DFT results

an adlayer of CH3O on Rh(100), 1.16 nm² cell by rev-vdW-DF2 (remark: a forced packing, past saturation) -> E_f/adsorbate (mean) at 11.2 per nm², gas references CH₄, H₂O and H₂ 1.42 eV
adlayer of RuCp on Al/Ru-terminated RuAl(110), simulation cell of 1.77 nm² in the surface plane by optB88-vdW//rev-vdW-DF2 (remark: not checked against measurements) -> mean reaction energy per adsorbate for forming the adlayer from Ru(s), CH₄(g) and H₂(g), at 0.6 nm⁻² 4.86 eV, mean reaction energy per adsorbate for forming the adlayer from Ru(s), CH₄(g) and H₂(g), at 1.1 nm⁻² 4.84 eV, mean reaction energy per adsorbate for forming the adlayer from Ru(s), CH₄(g) and H₂(g), at 1.7 nm⁻² 4.86 eV, mean reaction energy per adsorbate for forming the adlayer from Ru(s), CH₄(g) and H₂(g), at 2.3 nm⁻² 4.89 eV, mean reaction energy per adsorbate for forming the adlayer from Ru(s), CH₄(g) and H₂(g), at 2.8 nm⁻² 4.99 eV, mean reaction energy per adsorbate for forming the adlayer from Ru(s), CH₄(g) and H₂(g), at 3.4 nm⁻² 5.05 eV
P adlayer on the Al-terminated Ni₂Al₃(10-11) surface, simulation cell of 1.21 nm² in the surface plane by RPBE//rev-vdW-DF2 (remark: not checked against measurements) -> ΔE_f per adsorbate at 10.8 nm^-2 vs. PH₃(g) and H₂(g), mean -0.46 eV, ΔE_f per adsorbate at 12.4 nm^-2 vs. PH₃(g) and H₂(g), mean -0.33 eV, ΔE_f per adsorbate at 13.2 nm^-2 vs. PH₃(g) and H₂(g), mean -0.28 eV
F adlayer on the Al-terminated NiAl(100) surface, simulation cell of 1.0 nm² in the surface plane by r²SCAN+rVV10//rev-vdW-DF2 (remark: not checked against measurements; may be far too high, as forms that rebuild the surface were set aside) -> ΔE_f per adsorbate at 20.1 nm^-2 vs. F₂(g), mean -4.62 eV
adlayer of PtCp on Pt(111), simulation cell of 1.69 nm² in the surface plane by r²SCAN+rVV10//rev-vdW-DF2 (remark: not checked against measurements; at best metastable in rev-vdW-DF2; a forced packing, past saturation) -> mean reaction energy per adsorbate for forming the adlayer from Pt(s), CH₄(g) and H₂(g), at 5.9 nm⁻² 6.80 eV
an adlayer of OH on Al/Cu-terminated θ-CuAl2(101), 1.41 nm² cell by r²SCAN+rVV10//rev-vdW-DF2 (remark: not checked against measurements) -> ΔE_f per adsorbate at 0.7 nm^-2 vs. H₂O(g) and H₂(g), mean -1.37 eV
adlayer of MoCp on Si-terminated Mo5Si3(110), simulation cell of 1.68 nm² in the surface plane by RPBE//rev-vdW-DF2 (remark: not checked against measurements; at best metastable in rev-vdW-DF2; a forced packing, past saturation) -> mean reaction energy per adsorbate for forming the adlayer from Mo(s), CH₄(g) and H₂(g), at 5.4 nm⁻² 7.51 eV
P* on Al/Cu-terminated η2-CuAl(001) (b < c < a), simulation cell of 1.23 nm² in the surface plane by optB88-vdW//rev-vdW-DF2 (remark: not checked against measurements; the surface itself rearranges; lies above a mixture of thinner and denser layers in rev-vdW-DF2) -> ΔE_f per adsorbate at 7.3 nm^-2 vs. PH₃(g) and H₂(g), mean -0.77 eV, ΔE_f per adsorbate at 8.1 nm^-2 vs. PH₃(g) and H₂(g), mean -0.68 eV
an adlayer of Al(CH3) on Ir(100), 1.19 nm² cell by optB88-vdW//rev-vdW-DF2 (remark: not checked against measurements; lies above a mixture of thinner and denser layers in rev-vdW-DF2) -> mean reaction energy per adsorbate for forming the adlayer from Al(s), CH₄(g) and H₂(g), at 3.4 nm⁻² -2.41 eV, mean reaction energy per adsorbate for forming the adlayer from Al(s), CH₄(g) and H₂(g), at 5.0 nm⁻² -2.44 eV
layer of O atoms on the Al-terminated (110) facet of D0₂₃-type ZrAl₃, simulation cell of 1.47 nm² in the surface plane by RPBE//rev-vdW-DF2 (remark: not checked against measurements; lies above a mixture of thinner and denser layers in rev-vdW-DF2) -> ΔE_f per adsorbate at 4.1 nm^-2 vs. O₂(g), mean -3.85 eV, ΔE_f per adsorbate at 6.1 nm^-2 vs. O₂(g), mean -3.85 eV
EtCp-covered CoSi₂(110) with Co/Si termination, simulation cell of 1.21 nm² in the surface plane by rev-vdW-DF2 (remark: not checked against measurements; lies above a mixture of thinner and denser layers in rev-vdW-DF2) -> ΔE_f per adsorbate at 4.1 nm^-2 vs. CH₄(g) and H₂(g), mean 6.71 eV